Calculated properties

Task: estimate the DFT (LDA) result for TaNb$_{3}$Pt$_{2}$Si$_{4}$ (tantalum niobium platinum silicide) [Cm, no. 8].
Answer: electronic DOS in a window of about ±0.2 eV centered on the Fermi energy 0.348 states/eV per atom

Q: What does DFT-PBEsol give for CdHgO$_{2}$ (cadmium mercury oxide) [P4/nmm, no. 129]?
A: The electronic DOS in a window of about ±0.2 eV centered on the Fermi energy is 0.132 states/eV per atom.

Task: estimate the DFT-PBEsol result for intermetallic V$_{4}$CrRu$_{3}$ [P4/mmm, no. 123].
Answer: electronic DOS in a window of about ±0.2 eV centered on the Fermi energy 1.052 states/eV per atom

Q: What does mBEEF give for intermetallic FeRhPt$_{4}$ [Amm2, no. 38]?
A: The electronic DOS in a window of about ±0.2 eV centered on the Fermi energy is 1.018 states/eV per atom, the spin polarization near the Fermi level is -0.83 % and the largest atomic spin magnetic moment is 3.499 μB.

Q: What does HSE06+D3(BJ) give for HfZrTaTe6 [Cm]?
A: The electronic DOS in a window of about ±0.2 eV centered on the Fermi energy is 0.347 states/eV per atom.

Q: What does BEEF-vdW give for strontium zirconium iridium oxide (Sr2ZrIrO6) [C2/m]?
A: The electronic DOS in a window of about ±0.2 eV centered on the Fermi energy is 0.416 states/eV per atom, the spin polarization near the Fermi level is -63.81 % and the largest atomic spin magnetic moment is 0.607 μB.

Task: estimate the WC result for intermetallic TiCo$_{7}$ [Fm$\bar{3}$m, no. 225].
Answer: electronic DOS in a window of about ±0.2 eV centered on the Fermi energy 1.253 states/eV per atom, spin polarization near the Fermi level -52.51 % and largest atomic spin magnetic moment 1.667 μB

Task: estimate the DFT-PBEsol result for intermetallic Sr$_{6}$Pt$_{2}$Au [P$\bar{3}$1m, no. 162] (under biaxial strain of -2.4% in the (0001) plane) (remark: doubtful: the k-mesh, or the interpolation on it, may be too coarse).
Answer: electronic DOS in a window of about ±0.2 eV centered on the Fermi energy 0.486 states/eV per atom